We ran DFT (LDA) on CdCu₈ intermetallic (I4/mmm) (remark: doubtful: it includes the strain energy of another functional's geometry) and found that its formation energy per atom is 0.04 eV/atom.